First-principles data

compound, system, method, initial-state Bader charge of C (no core hole) [e], q_Bader(C) with the core hole (hole charge included) [e], Bader electrons gained by the adsorbate upon core-hole creation (overestimates the charge transfer)
α-cristobalite SiO2(101) with 4.9 single silanols per nm², "C atom (bonded to 3 H and N; one of 2 alike) of intact adsorbed AlH3(NEtMe2), coverage 0.61 per nm²", r2SCAN on r2SCAN+rVV10 geometries, 0.28, -0.78, 0.06